Simulation summary

PBEsol on HSE06 geometries gives the Ge-Hf pair (Ge(Y)–Hf(Y)) in cubic Y2O3 (Ia-3) (S = 1/2 center of charge -1 and roughly C1 symmetry, on one Y site coordinated by 6 O at 2.28 Å on average and another by 6 O at 2.28 Å on average) a net spin magnetization summed over all Ge sites of 0.49 electrons, a net spin magnetization summed over all Hf sites of 0.00 electrons, a net spin magnetization summed over all O sites of 0.31 electrons and a net spin magnetization summed over all Y sites of 0.20 electrons.
DD-PBE0 on HSE06 geometries gives Ir on Ge's site in rutile GeO2 (P42/mnm) (charge +1, spin 1, about D2h symmetry) a net spin magnetization summed over all Ge sites of 0.00 electrons, a net spin magnetization summed over all Ir sites of 1.17 electrons and a net spin magnetization summed over all O sites of 0.84 electrons.
DD-PBE0 on HSE06 geometries gives Ge on Zr's site next to Ge on Zr's site in monoclinic ZrO2 (P21/c) (charge -1, spin 1/2, about C1 symmetry) (remark: this charge is never the stable one) a net spin magnetization summed over all Ge sites of 0.48 electrons, a net spin magnetization summed over all O sites of 0.48 electrons and a net spin magnetization summed over all Zr sites of 0.04 electrons.